DFT results

According to PBE0-D3(BJ), gaseous BiCl2(NHtBu) has a shortest Bi-Cl distance (centre to ligand) of 2.439 Å, a longest Bi-Cl distance (centre to ligand) of 2.480 Å, a Bi-N distance (centre to ligand) of 2.090 Å, an intrinsic atomic orbital charge on the central Bi of 1.14 e and a Bader charge on the central Bi of 1.54 e.